Computed values

crystal  space group  functional  V/N [Å³ per atom]
CaMg$_{3}$Zn$_{4}$  Pmma  r2SCAN  19.5
Ca2HgBr6  C2/m  r²SCAN+rVV10  31.2
Cu6TiNbS8  P-4m2  r2SCAN  20.5
AgPSe$_{4}$  C2/c  r²SCAN+rVV10  27.6
NiBi$_{2}$  C2/m  r2SCAN  24.1
Sr$_{2}$ZnHfSe$_{5}$  Cmc2$_{1}$  r²SCAN+rVV10  25.4
C8H4F4O  P21/c  r²SCAN+rVV10  10.3
K$_{3}$Er$_{3}$SnS$_{8}$  R$\bar{3}$m  r²SCAN+rVV10  26.1